With r2SCAN on PBEsol geometries, we obtain for randomly located carbon vacancy defects (V_C) in cubic TaC (tantalum monocarbide) [Fm-3m] (12% of C sites, equivalent to 5.8 per 100 total lattice sites) a density of states at the Fermi level of 0.30 states/(eV atom).
With PBEsol ΔSCF on r2SCAN+rVV10 geometries, we obtain for a Cl atom (in Cl2MoO; bonded to Mo) of the adsorbed product of the step MoO2Cl2 → MoOCl2* + O* on adsorbate-free Ru(0001) (surface concentration Γ = 0.99 nm⁻²) (remark: its lab check passed, but had no case like this; the product may have lower forms) a core-level Cl 2p3/2 binding energy (from the Fermi level, calibrated to one measured line) of 198.11 eV.
With PBEsol + Boltzmann transport with a constant mean free path, we obtain for orthorhombic intermetallic LiLaSn<sub>2</sub> [Cmcm] (r2SCAN-relaxed structure, c < a < b) (remark: not checked against measurements) a transverse orbital magnetoresistance Δρ/ρ (averaged over three axes, with field times mean free path at 100 T nm) of 4.2 %, a transverse orbital magnetoresistance Δρ/ρ (averaged over three axes, with field times mean free path at 1000 T nm) of 87 %, a longitudinal orbital magnetoresistance Δρ/ρ (averaged over three axes, with field times mean free path at 100 T nm) of 3.3 % and a longitudinal orbital magnetoresistance Δρ/ρ (averaged over three axes, with field times mean free path at 1000 T nm) of 45 %.
With DFT (PBEsol), we obtain for the band of the symmetric C-H stretch of CH3 bonded to Si (2 modes per cell) at the reacting site after the step O-H* + SiMe2(NMe2)2 → O-SiMe2(NMe2)* + HNMe2 on hydroxylated α-Al<sub>2</sub>O<sub>3</sub>(0001) surface with 15.3 bridging OH groups per nm² (lateral cell size 1.4 nm²) (remark: not checked against measurements; the product may have lower forms; rough, from few k-points) an infrared intensity (per cell, summed over both in-plane directions) of 10 km/mol.
With r2SCAN+rVV10, we obtain for the reaction MoCp2H2 → MoH(C5H5)2* + H* (MoCp2H2 = bis(cyclopentadienyl)dihydridomolybdenum) on clean (001) surface of C54-type TiSi<sub>2</sub> (lateral cell area: 1.57 nm²) (remark: this method missed its lab check on barriers; a higher saddle may lie on the way; the slab has a lower form) a transition-state energy (relative to the separated reactants) of -1.87 eV.
Calculations on MoCl5 adsorbed on a full inhibitor layer of pyridine (bound by pyridine → C5H4N* + ½ H2; 4.5 per nm²), less one molecule per cell, on bare TiN(100) slab (lateral cell area: 1.78 nm²) with transition-state theory on r2SCAN+rVV10 (remark: not checked against measurements; with estimated vibrations) yield a Arrhenius activation energy of molecular desorption (400 °C) of 3.47 eV, a log10 of the prefactor of molecular desorption in s⁻¹ (400 °C) of 19.3, a log10 of the rate constant of molecular desorption in s⁻¹ (250 °C) of -14.1, a log10 of the rate constant of molecular desorption in s⁻¹ (400 °C) of -6.7 and a log10 of the rate constant of molecular desorption in s⁻¹ (550 °C) of -2.0.
With detailed balance with unit sticking on rev-vdW-DF2, we obtain for the MoOF<sub>4</sub> adsorbate on Mo(111) (remark: this method missed its lab check on binding energies; some starts fell apart, so it may be short-lived) a log10 of the desorption rate constant in s⁻¹ (200 °C) of -31.4, a log10 of the desorption rate constant in s⁻¹ (300 °C) of -22.9 and a log10 of the desorption rate constant in s⁻¹ (400 °C) of -16.9.
Calculations on the gas-phase dissociative electron attachment e⁻ + VOCl → VO + Cl⁻ with ωB97M-V//ωB97X-D3(BJ) (remark: not checked against measurements) yield a thermochemical threshold energy at 0 K of 0.94 eV.
Calculations on the RP-type layered perovskite Ca<sub>2</sub>ZrO<sub>4</sub> (stress-free, space group Pbca, the ideal Ruddlesden-Popper cell's axes a ≤ b) with r2SCAN+rVV10 (remark: not checked against measurements) yield a mean bond angle at the anions that join octahedra of 146.6 degrees and a largest deviation of a cell angle from 90° of 1.5 degrees.
Calculations on dissociation of adsorbed CO<sub>2</sub> into CO* and O* on Si-terminated t-MoSi<sub>2</sub>(112) (tetragonal) with optB88-vdW//rev-vdW-DF2 (remark: the same calculation in rev-vdW-DF2 missed its lab check) yield an activation barrier from the adsorbed reactant of 0.59 eV and an energy of the transition state relative to the gas-phase reactant of -0.24 eV.
Calculations on a Si atom (bonded to 2 O at 1.62 to 1.66 Å and 2 Si at 2.38 to 2.50 Å; 0.5 Å into the Si from the interface) in a stack of (001)Si/Si<sub>4</sub>O<sub>5</sub>N<sub>2</sub> structure with HSE06 hybrid DFT (remark: one small model of the interface) yield an intrinsic-atomic-orbital (IAO) charge of Si (ground state) of 1.08 e.
Calculations on gaseous BMe3(OH2) (name: aquatrimethylboron) with r2SCAN-D4//ωB97X-D3(BJ) (remark: not checked against measurements; the ion is at best metastable; a dipole-bound anion wouldn't show in this basis) yield an adiabatic electron affinity (the anion is in loosely held pieces) of -0.41 eV.
With PBEsol on r2SCAN geometries, we obtain for interstitially incorporated Ag in amorphous Ru<sub>50</sub>Ta<sub>50</sub> (atom relaxed after insertion at the largest voids, unweighted mean over sites) (remark: not checked against measurements; a learned potential made the glass) a solution energy (against bulk Ag) of 1.37 eV.
Calculations on monoclinic (P21/c) ZrO2 with Nb on 12.5% of the cation sites and N on 6.25% of the anion sites (stress-free, one quasi-random Zr28Nb4O60N4 cell) with HSE06 hybrid DFT (remark: not checked against measurements) yield a shortest edge of the pseudocubic cell of 5.125 Å, a middle edge of the pseudocubic cell of 5.172 Å and a longest edge of the pseudocubic cell of 5.312 Å.
Calculations on the gas-phase ion-pair formation e⁻ + In(NMe2)3 → In(NMe2)2⁺ + NMe2⁻ + e⁻ with r2SCAN-D4//ωB97X-D3(BJ) (remark: not checked against measurements; a ground state's spin is unsure) yield a thermochemical threshold energy at 0 K of 8.04 eV.
With r2SCAN+rVV10, we obtain for a Co atom (in C10H9Co2O4; bonded to 4 C and Co, and to 2 Al and Ru of the surface) of reacted dicobalt hexacarbonyl tert-butylacetylene (split into C10H9Co2O4 (on Al and Ru), 2 × CO (on Ru) and H (on Ru)) on clean (110) surface of RuAl (surface concentration Γ = 1.00 nm⁻²) (remark: other products may be lower) a height above the adsorbate-free surface's top heavy atom of 2.1 Å.